Computed values

crystal; space group; method; remark; result; experiment
Ta2Mn13Co8B6 (tantalum manganese cobalt boride); #225; DFT-r2SCAN; the magnetic order is undecided; "maximum on-site magnetic moment 3.50 μB; μ_0M_s 0.10 T; abs(P(E_F)) 20 %; FM stabilisation energy against the most favourable competing order -81.8 meV per magnetic atom"; -
CrTiN2; Cmcm; DFT-r2SCAN; -; "maximum on-site magnetic moment 2.66 μB; μ_0M_s 0.00 T; abs(P(E_F)) 0.00 %; FM stabilisation energy against the most favourable competing order -295 meV per magnetic atom"; -
Bi2Ni2O7 (bismuth nickel oxide); #166; r²SCAN+U; -; "maximum on-site magnetic moment 1.65 μB; μ_0M_s 0.28 T; abs(P(E_F)) 39 %; FM stabilisation energy against the most favourable competing order 10 meV per magnetic atom"; -
Ba3ScGe (barium scandium germanide); #129; DFT-r2SCAN; -; "maximum on-site magnetic moment 0.18 μB; μ_0M_s 0.00 T; abs(P(E_F)) 0.00 %"; -
Ti3N2 (titanium nitride); #164; DFT-r2SCAN; the magnetic order is undecided; "maximum on-site magnetic moment 0.17 μB; μ_0M_s 0.12 T; abs(P(E_F)) 2 %"; -
Mg2Al3CrS8 (magnesium aluminum chromium sulfide); #166; DFT-r2SCAN; the magnetic order is undecided; "maximum on-site magnetic moment 2.77 μB; μ_0M_s 0.13 T; FM stabilisation energy against the most favourable competing order -5 meV per magnetic atom"; -
CrTiVO6 (chromium titanium vanadium oxide); #7; r²SCAN+U; -; "maximum on-site magnetic moment 2.33 μB; μ_0M_s 0.00 T; FM stabilisation energy against the most favourable competing order -1 meV per magnetic atom"; -
GaHf5N8 (gallium hafnium nitride); #216; DFT-PBEsol; the magnetic order is undecided; "maximum on-site magnetic moment 0.06 μB; μ_0M_s 0.03 T; abs(P(E_F)) 19 %"; -
CuCmO2; P63/mmc; r²SCAN+U; -; "maximum on-site magnetic moment 6.40 μB; μ_0M_s 0.00 T; FM stabilisation energy against the most favourable competing order -24 meV per magnetic atom"; -
Fe-Pt-Al compound FePtAl2; #123; DFT-r2SCAN; -; "maximum on-site magnetic moment 2.25 μB; μ_0M_s 0.44 T; abs(P(E_F)) 31 %; FM stabilisation energy against the most favourable competing order 58 meV per magnetic atom"; -
FeSb2O(O3)F11; P1; r²SCAN+U+rVV10; -; "maximum on-site magnetic moment 3.82 μB; μ_0M_s 0.00 T; FM stabilisation energy against the most favourable competing order -4 meV per magnetic atom"; -
Ba8Fe7GaSi4O28; P1; r²SCAN+U; the magnetic order is undecided; "maximum on-site magnetic moment 3.75 μB; μ_0M_s 0.08 T; FM stabilisation energy against the most favourable competing order -113 meV per magnetic atom"; -
Cs5NiO4 (cesium nickel oxide); #14; r²SCAN+U; the magnetic order is undecided; "maximum on-site magnetic moment 1.85 μB; μ_0M_s 0.07 T; FM stabilisation energy against the most favourable competing order -0.2 meV per magnetic atom"; -
Fe4Sb2O(CO2)2F20; #1; r²SCAN+U+rVV10; -; "maximum on-site magnetic moment 3.97 μB; μ_0M_s 0.00 T; FM stabilisation energy against the most favourable competing order -159 meV per magnetic atom"; -
CuAu-I-type MnPd; -; DFT-r2SCAN; -; "maximum on-site magnetic moment 4.13 μB; μ_0M_s 0.00 T; abs(P(E_F)) 0.00 %; FM stabilisation energy against the most favourable competing order -167 meV per magnetic atom"; MnPd (CuAuI type, P4/mmm): ordered moment 4.4 μB (for Mn, 298 K, neutron diffraction)
Li-Co-Ga compound Li2CoGa; #119; DFT-r2SCAN; -; "maximum on-site magnetic moment 1.77 μB; μ_0M_s 0.00 T; abs(P(E_F)) 0.00 %; FM stabilisation energy against the most favourable competing order -113 meV per magnetic atom"; -
Ag2Ni3Mn3FePd(PO4)6; C2; r²SCAN+U; -; "maximum on-site magnetic moment 4.29 μB; μ_0M_s 0.00 T; FM stabilisation energy against the most favourable competing order -7.5 meV per magnetic atom"; -
CuFeTeSe; #25; DFT-r2SCAN; -; "maximum on-site magnetic moment 3.38 μB; μ_0M_s 0.00 T; FM stabilisation energy against the most favourable competing order -333 meV per magnetic atom"; -
HgNiMn2O6 (mercury nickel manganese oxide); #12; r²SCAN+U; the magnetic order is undecided; "maximum on-site magnetic moment 2.63 μB; μ_0M_s 0.36 T; FM stabilisation energy against the most favourable competing order -21 meV per magnetic atom"; -
Lu4CON2; #166; DFT-r2SCAN; the magnetic order is undecided; "maximum on-site magnetic moment 0.24 μB; μ_0M_s 0.00 T; abs(P(E_F)) 0.00 %; FM stabilisation energy against the most favourable competing order -10 meV per magnetic atom"; -
Cs4KBaNi6O12; #2; r²SCAN+U; -; "maximum on-site magnetic moment 1.58 μB; μ_0M_s 0.00 T; FM stabilisation energy against the most favourable competing order -16.1 meV per magnetic atom"; -
Ti2VC3 (titanium vanadium carbide); #194; DFT-r2SCAN; -; "maximum on-site magnetic moment 0.41 μB; μ_0M_s 0.12 T; abs(P(E_F)) 8 %; FM stabilisation energy against the most favourable competing order 10.6 meV per magnetic atom"; -
B2 MnNi; #221; DFT-r2SCAN; -; "maximum on-site magnetic moment 3.78 μB; μ_0M_s 2.25 T; abs(P(E_F)) 40 %; FM stabilisation energy against the most favourable competing order 139 meV per magnetic atom"; -
Na2PbNiO4; Pbcm; r²SCAN+U; -; "maximum on-site magnetic moment 1.70 μB; μ_0M_s 0.00 T; FM stabilisation energy against the most favourable competing order -2 meV per magnetic atom"; -